Within r2SCAN with HSE06 band edges, substitutional N on the O site (NO) in Li<sub>5</sub>TaO<sub>5</sub> (No. 12) (Wyckoff position 2d (0, 0.5, 0.5)) is found to have a full width at half maximum of the emission band at 300 K for electron capture at charge 0 of 0.76 eV.